formula; case; theory; mean Bader charge of Sr [e]; mean Bader charge of Hf [e]; mean Bader charge of Zr [e]; mean Bader charge of O [e]
polar orthorhombic (Pca21) Hf0.5Zr0.5O2 with Sr on 3.12% of the cation sites and compensating vacancies on 1.56% of the O sites; clamped to the polar phase's (001) plane at -3% biaxial strain, in its own lowest orientation, one quasi-random Zr16Hf15SrO63 cell; r²SCAN+rVV10; 1.59; 2.72; 2.68; -1.35